Simulation summary

[r²SCAN] Cu (Fm-3m), Mg-Cl pair (Mg on Cu's site and Cl on Cu's site), 108-site supercell, 4.42 Å apart, on lattice sites 4.37 Å apart, sharing 2 host neighbours: minimum Cl-Cu distance = 2.60 angstrom, off-center displacement of Cl = 0.02 angstrom